According to HSE03, Mg2Cs4SbAsI2 (P1) (remark: doubtful: it includes the strain energy of another functional's geometry) has an energy of mixing from Cs2MgAsI and Cs2MgSbI in the Ima2 structure of -0.582 meV/atom.